Q: What does LDA on rescaled PBEsol geometries give for the square-microfaceted, densely packed step (type A) on the (111) surface, terminated by Ti atoms, of cubic titanium(III) nitride (Fm3̄m) (unreconstructed, one layer high, from the vicinal (223) surface with terraces 12.0 Å wide, lowest-energy edge termination in PBEsol at midway chemical potentials, whose least coordinated atom is N with 3 neighbours, with 1.3 more N atoms per period than the crystal and its terraces would have) (remark: such dipoles came out smaller than the few measured ones)?
A: The step dipole moment per repeat unit (positive when it reduces the work function) is 0.289 D.